At the r2SCAN-D4//ωB97X-D3(BJ) level, dissociative electron attachment to gas-phase ClF4 yielding ClF3⁻ + F (remark: not checked against measurements) shows an Eth (thermochemical, 0 K) of -2.54 eV.
At the DFT (r2SCAN) level, C_i in Si (silicon) (charge +1, C2v symmetry, local vibrational mode: the highest of 2, mainly a stretch of Si-C) shows a harmonic wavenumber ν̃ of 876 cm-1, a harmonic vibrational frequency (64-site supercell) of 871 cm-1, a vibrational frequency in the harmonic approximation with the defect's C labelled as ¹³C rather than ¹²C of 851 cm-1 and a harmonic wavenumber for ²⁸Si → ³⁰Si substitution at a site 1.77 Å from the C atom of the defect of 869 cm-1.
According to r2SCAN-D4//ωB97X-D3(BJ), the gas-phase dissociative electron attachment e⁻ + dmp → (CH3)2NCH2CH2 + CH2⁻ (parent molecule: 3-dimethylaminopropyl radical) (remark: not checked against measurements) has an Eth (thermochemical, 0 K) of 3.42 eV.
According to harmonic transition-state theory on optB88-vdW//rev-vdW-DF2, IrCl2(ads) → IrCl(ads) + Cl(ads) on IrAl(110) with mixed Al/Ir termination (remark: the same calculation in rev-vdW-DF2 missed its lab check on barriers; only an estimate, as no saddle converged) has a decadic logarithm of the forward rate coefficient in s⁻¹ at 200 °C of 10.1, a decadic logarithm of the forward rate coefficient in s⁻¹ at 300 °C of 10.7, a decadic logarithm of the forward rate coefficient in s⁻¹ at 400 °C of 11.0 and a log10(k_rev/s⁻¹) at 300 °C, per site at unit coverages of 9.2.
At the r2SCAN+rVV10//rev-vdW-DF2 level, CH3N(CH3)CH2C(CH3)O on the Ni/Si-terminated (111) surface of NiSi (remark: the same calculation in rev-vdW-DF2 missed its lab check on binding energies) shows a harmonic ΔG_ads at 200 °C, 10 Pa of -1.47 eV, a harmonic ΔG_ads at 300 °C, 10 Pa of -1.13 eV and a harmonic ΔG_ads at 400 °C, 10 Pa of -0.80 eV.
According to transition-state theory on HSE06-D3(BJ)//r2SCAN+rVV10, the reaction [C2H3O2]* + WCl5 → Cl* + [C2H3O2]WCl4* at a full inhibitor layer of acetic acid (bound by AcOH + OH* → C2H3O2* + H2O; 5.4 per nm²) on amorphous Al2O3 with 7.2 OH per nm² (1.11 nm² cell, gas at 10 Pa) (remark: not checked against measurements; from a constrained structure, not a true saddle; one patch of a glass that a learned potential made; other bonds change too; the reference layer relaxed to a lower form; the slab has a lower form; with estimated vibrations) has a common logarithm of the rate coefficient for the reverse process (per second) at 400 °C of 3.0.
According to r2SCAN-D4//ωB97X-D3(BJ), the gas-phase dissociative ionization e⁻ + MoOCl(OiPr) → MoOCl⁺ + OiPr + 2 e⁻ (remark: not checked against measurements) has an Eth (thermochemical, 0 K) of 12.50 eV.
According to DFT (PBEsol), the indium–vacancy pair moving on the cobalt sublattice in CaF2-type cobalt disilicide (path: the lowest for long-range travel) (remark: not checked against measurements) has a ΔP_min, lowest principal value of the transition-state elastic dipole tensor less the orientational average of the ground-state one (P > 0 for expansion) of 1.8 eV, a second-largest eigenvalue of the migration dipole tensor P_sad − ⟨Pgs⟩, ground state averaged over its orientations, positive sign for dilation of 6.0 eV and a maximum eigenvalue of the elastic dipole difference P_saddle − ⟨Pgs⟩, with ⟨ ⟩ the average over orientations (positive = expansive) of 11.0 eV.